First-principles data

formula  symmetry  case  method  remark  ∫(ρ↑ − ρ↓) dV over the atom's Voronoi cell [electrons]
diamond cubic Si  Fd-3m  interstitial Os, charge +1, spin 1/2, about D2d symmetry, nucleus: Si with 4 Si at 2.36 to 2.40 Å and 1 Os at 2.71 Å, 2.71 Å from the atom with the most spin, mean of 4 alike  DD-PBE0 on HSE06 geometries  sensitive to the k-mesh  0.003
4H-SiC  P63mc  interstitial C next to interstitial F, 4H polytype, charge -2, spin 1/2, about Cs symmetry, nucleus: C with 1 C at 1.45 Å and 3 Si at 1.80 to 1.93 Å, part of the defect and with the most spin, mean of 2 alike  r²SCAN on HSE06 geometries  -  0.283